{"compound": "ordered TiGe0.5Si1.5", "space_group": "C222", "system": "neutral germanium antisite on the titanium site (Ge(Ti)) (site 1 of 3), simulation box of 24 atoms", "method": "DFT-PBEsol", "mean outward shift of the defect site's first shell of neighbours [Å]": 0.097, "largest shift of a host atom [Å]": 0.131}
{"compound": "H4 Li4 Rh1", "space_group": "I4/m", "system": "neutral hydrogen vacancy (V(H)), simulation box of 36 atoms", "method": "DFT-PBEsol", "mean outward shift of the defect site's first shell of neighbours [Å]": 0.074, "largest shift of a host atom [Å]": 0.120}
{"compound": "Al3B5N8", "space_group": "Cm", "system": "neutral Al vacancy (site 1 of 3), 32-atom cell", "method": "DFT (r2SCAN)", "mean outward shift of the defect site's first shell of neighbours [Å]": 0.041, "largest shift of a host atom [Å]": 0.167}
{"compound": "Al3 O6 Y1", "space_group": "R3", "system": "neutral aluminum vacancy (V(Al)) (site 2 of 3), simulation box of 40 atoms", "method": "DFT-PBEsol", "mean outward shift of the defect site's first shell of neighbours [Å]": 0.214, "largest shift of a host atom [Å]": 0.326}
{"compound": "ordered RbLiSe0.5S0.5", "space_group": "P21/m", "system": "neutral selenium vacancy (V(Se)), simulation box of 24 atoms", "method": "DFT (r2SCAN)", "mean outward shift of the defect site's first shell of neighbours [Å]": 0.040, "largest shift of a host atom [Å]": 0.083}
{"compound": "ordered Ta0.5Nb0.5C", "space_group": "P-6m2", "system": "neutral tantalum vacancy (V(Ta)), simulation box of 32 atoms", "method": "DFT-PBEsol", "mean outward shift of the defect site's first shell of neighbours [Å]": 0.059, "largest shift of a host atom [Å]": 0.114}
{"compound": "half-Heusler niobium iron antimonide", "system": "neutral antimony vacancy (V(Sb)), simulation box of 24 atoms", "method": "DFT-PBE", "mean outward shift of the defect site's first shell of neighbours [Å]": 0.001, "largest shift of a host atom [Å]": 0.020}
{"compound": "Hf1 N3 Ti1 Zr1", "space_group": "I4mm", "system": "neutral nitrogen vacancy (V(N)) (next to 4 Hf, 1 Ti and 1 Zr), simulation box of 30 atoms", "method": "DFT-PBE", "mean outward shift of the defect site's first shell of neighbours [Å]": 0.045, "largest shift of a host atom [Å]": 0.055}
{"compound": "ordered Zr0.5Ti0.5Si", "space_group": "Pmc21", "system": "neutral titanium antisite on the zirconium site (Ti(Zr)), simulation box of 32 atoms", "method": "DFT-PBEsol", "mean outward shift of the defect site's first shell of neighbours [Å]": -0.051, "largest shift of a host atom [Å]": 0.075}
{"compound": "Al2 La1 O6 Y1", "space_group": "R32", "system": "neutral yttrium vacancy (V(Y)), simulation box of 40 atoms", "method": "DFT-PBEsol", "mean outward shift of the defect site's first shell of neighbours [Å]": 0.239, "largest shift of a host atom [Å]": 0.239}
{"compound": "galena (PbS)", "space_group": "Fm-3m", "system": "neutral S-on-Pb antisite, 32-atom cell", "method": "DFT-PBEsol", "mean outward shift of the defect site's first shell of neighbours [Å]": 0.019, "largest shift of a host atom [Å]": 0.304}
{"compound": "Mo3WS8", "space_group": "Imm2", "system": "neutral W-on-Mo antisite (site 1 of 2), 24-atom cell", "method": "r2SCAN+D3(BJ)", "mean outward shift of the defect site's first shell of neighbours [Å]": -0.002, "largest shift of a host atom [Å]": 0.007}
{"compound": "Au1 Th1", "space_group": "Cmcm", "system": "neutral thorium vacancy (V(Th)), biaxial ε∥ = +1.5% on (001), 24 atoms/cell", "method": "DFT-PBEsol", "mean outward shift of the defect site's first shell of neighbours [Å]": 0.053, "largest shift of a host atom [Å]": 0.243}
{"compound": "ordered Cd0.75Zn0.25Se", "space_group": "P3m1", "system": "neutral cadmium antisite on the zinc site (Cd(Zn)), simulation box of 32 atoms", "method": "DFT-PBE", "mean outward shift of the defect site's first shell of neighbours [Å]": 0.134, "largest shift of a host atom [Å]": 0.149}
{"compound": "Si2N2O (disilicon dinitride oxide)", "space_group": "Cmc21", "system": "neutral silicon vacancy (V(Si)), simulation box of 30 atoms", "method": "DFT-PBEsol", "mean outward shift of the defect site's first shell of neighbours [Å]": 0.091, "largest shift of a host atom [Å]": 0.229}
{"compound": "MgAl2SiO6", "space_group": "P-3m1", "system": "neutral Mg-on-Al antisite, 40-atom cell", "method": "PBE+D3(BJ)", "mean outward shift of the defect site's first shell of neighbours [Å]": 0.104, "largest shift of a host atom [Å]": 0.113}
{"compound": "S1 Se5 Sn2 Ti1", "space_group": "P3m1", "system": "neutral titanium vacancy (V(Ti)), simulation box of 36 atoms", "method": "PBE+D3(BJ)", "mean outward shift of the defect site's first shell of neighbours [Å]": -0.039, "largest shift of a host atom [Å]": 0.204}
{"compound": "ordered Ba0.5Sr0.5F2", "space_group": "Pmn21", "system": "neutral fluorine vacancy (V(F)) (next to 1 Ba and 2 Sr), simulation box of 24 atoms", "method": "DFT-PBE", "mean outward shift of the defect site's first shell of neighbours [Å]": 0.051, "largest shift of a host atom [Å]": 0.077}
{"compound": "Ta3SnS6", "space_group": "P63/mcm", "system": "neutral Sn vacancy, 40-atom cell", "method": "DFT (LDA)", "mean outward shift of the defect site's first shell of neighbours [Å]": -0.141, "largest shift of a host atom [Å]": 0.198}
{"compound": "Al3 Co1 Ni2", "space_group": "Cmmm", "system": "neutral aluminum vacancy (V(Al)) (next to 2 Co and 6 Ni), simulation box of 24 atoms", "method": "DFT-PBE", "mean outward shift of the defect site's first shell of neighbours [Å]": -0.017, "largest shift of a host atom [Å]": 0.037}
{"compound": "Ag1 Al3", "space_group": "Pm-3m", "system": "neutral silver antisite on the aluminum site (Ag(Al)), simulation box of 32 atoms", "method": "DFT-PBE", "mean outward shift of the defect site's first shell of neighbours [Å]": -0.002, "largest shift of a host atom [Å]": 0.034}
{"compound": "ZnTe (zinc telluride)", "space_group": "P63mc", "system": "neutral zinc antisite on the tellurium site (Zn(Te)) (site 1 of 2), simulation box of 32 atoms", "method": "DFT-PBEsol", "mean outward shift of the defect site's first shell of neighbours [Å]": -0.068, "largest shift of a host atom [Å]": 0.124}
{"compound": "Al2 Ga3 In1 P6", "space_group": "Pmm2", "system": "neutral indium antisite on the gallium site (In(Ga)) (site 2 of 2), simulation box of 24 atoms", "method": "DFT-PBEsol", "mean outward shift of the defect site's first shell of neighbours [Å]": 0.135, "largest shift of a host atom [Å]": 0.144}
{"compound": "hexagonal lanthanum(III) oxide", "system": "neutral oxygen vacancy (V(O)) (6-fold site), simulation box of 30 atoms", "method": "DFT (r2SCAN)", "mean outward shift of the defect site's first shell of neighbours [Å]": 0.068, "largest shift of a host atom [Å]": 0.069}